Calculated properties

r2SCAN+rVV10 run on otherwise H-covered Si(001)-2×1, reaction SiCl4(g) → SiCl3* + Cl* (dissociative adsorption; SiCl3 goes to the Ge atom and Cl to the Si atom) at neighbouring atoms of two dimers in one row (bare Si and bare Ge), 2.36 nm² cell finished: length of the new Si-Ge bond in the product = 2.37 Å, length of the new Cl-Si bond in the product = 2.08 Å
r2SCAN+rVV10 run on otherwise H-covered Ge(001)-2×1, reaction SiCl2(g) → SiCl2* (addition to dangling bonds; the Si atom bridges the two sites) at the two atoms of one dimer (bare Ge and bare Ge), 2.56 nm² cell finished: length of the new Si-Ge bond in the product (shorter of two) = 2.35 Å, length of the new Si-Ge bond in the product (longer of two) = 2.35 Å